Calculated properties

Crystal; Symmetry; Case; Functional; Remark; Substitution energy E_sub [eV]
orthorhombic In4N3As; Pmm2, no. 25; Si_In center (next to 2 N), 1-in-16 replacement; DFT (PBEsol); -; -0.8
orthorhombic La3Rh2Ag2Ge4 (lanthanum rhodium silver germanide); Immm, no. 71; Pt_Ag center, 1-in-6 replacement; DFT (PBEsol); doubtful: it relaxed to a cell whose proportions differ from the given one's by over 8%; -1.5
Hf2Pt2S3Se5; P3m1; Zr substituting for Hf (site 2 of 2), 1 in 8; PET-OMat-S+D3(BJ) (machine-learned potential); -; 0.0
A15 niobium-germanium; -; Sb_Nb center, 1-in-24 replacement; SCAN+rVV10; doubtful: it includes the strain energy of another functional's geometry; 0.3
In2NP; P3m1; Ge substituting for In (site 2 of 6), 1 in 18; DFT (r2SCAN); doubtful; -0.1
orthorhombic AlGa6P4As3; Imm2, no. 44; Si_P center (site 2 of 4), 1-in-8 replacement; hybrid DFT (HSE06); -; 2.1
monoclinic AgZn2GaSe4 (silver zinc gallium selenide); Pm, no. 6; P_Se center (next to 1 Ga and 3 Zn), 1-in-16 replacement; r2SCAN+SOC; doubtful: it includes the strain energy of another functional's geometry; 1.0
monoclinic SnHgAg2Se2Te2; C2, no. 5; Pb_Ag center, 1-in-8 replacement; DFT (LDA); doubtful: it includes the strain energy of another functional's geometry; 0.0
SrPdAgGe2; I-4m2; Co substituting for Pd, 1 in 5; DFT (PBEsol); -; 1.2
Ti2MoGe6; C222; Ta substituting for Ti, 1 in 8; hybrid DFT (HSE06); doubtful: it includes the strain energy of another functional's geometry; 0.5
orthorhombic HHgOF; P2_12_12_1, no. 19; Sb_Hg center, 1-in-8 replacement; rev-vdW-DF2; doubtful: it includes the strain energy of another functional's geometry; -1.3
hexagonal Zr6IrSn2 intermetallic; P-62m, no. 189; Bi_Sn center, 1-in-6 replacement; r2SCAN+SOC; doubtful: it includes the strain energy of another functional's geometry; 0.4
orthorhombic Y2Pt intermetallic; Pnma, no. 62; Pd_Pt center, 1-in-8 replacement; MACE-MPA-0 (machine-learned potential); -; 0.9
monoclinic Ag2SiTe3; Cm, no. 8; Hg_Ag center, 1-in-12 replacement; r2SCAN+rVV10+SOC; doubtful: it includes the strain energy of another functional's geometry; 0.6
fergusonite gadolinium tantalate; C2/c, no. 15; Au_Ta center, 1-in-4 replacement; DFT (PBEsol); -; 11.9
trigonal Hf3Ta2NbC6 (hafnium tantalum niobium carbide); P3m1, no. 156; Sc_Hf center (site 2 of 3), 1-in-9 replacement; DFT (r2SCAN); doubtful; 0.5